DFT results

Li3Bi in Fm-3m, (111) surface by HSE06, with the vacuum from r²SCAN+rVV10 -> HSE06 E_vac − E_VBM at the most stable surface 2.87 eV, depth of the HSE06 conduction band minimum below the vacuum level 1.99 eV [lab value: Li3Bi (Fm-3m): ionisation energy = 3.6 eV (photoemissive threshold)]
(0001)-oriented RbTa2PS2 surface in P6_3/mmc, no. 194 by r²SCAN+rVV10 -> surface energy σ 0.49 J/m^2